* W3Ta7 in C2/m: r²SCAN density of states within about 0.2 eV of the Fermi level 0.923 states/eV per atom
* Cr2CoGe in No. 123: GGA-PBEsol theoretical band gap 0.0 eV
* Co3P2O8 in No. 64: r²SCAN density 4.790 g/cm³, mean distance to the nearest neighbour 1.656 Å, lattice constant a 5.789 Å, lattice constant b 11.02 Å, lattice constant c 7.972 Å, mean distance from the Co site to its 6 nearest neighbours 2.088 Å; vs measured: Co3P2O8 (monoclinic, P21/c): density 3.8 g/cm³
* Ba2BiNbO6 in No. 2: GGA-PBEsol (remark: doubtful) hole mass (harmonic mean over directions) 0.398 m_e
* Pt7Ge in No. 225: GGA-PBEsol volume 15 Å³/atom
* HgPbTe2 in P-4m2: AK13 mean electron effective mass 0.29 m_e
* BaCaNH in No. 186: HLE17 onset of strong absorption (10 per μm) 2.661 eV, reflectance at 589 nm 20.18 %, refractive index at 589 nm 2.631, extinction coefficient at 589 nm 0.000, refractive index at 193 nm 1.684, extinction coefficient at 193 nm 1.312
* MgNa2SnS4 in No. 82, on the lattice of MgNa2SnSe4: r²SCAN hole mass (harmonic mean over directions) 0.912 m_e, shear modulus (Hill average) 11.24 GPa, Young's modulus (Hill average) 27.34 GPa, elastic constant C11 38.04 GPa, elastic constant C12 3.65 GPa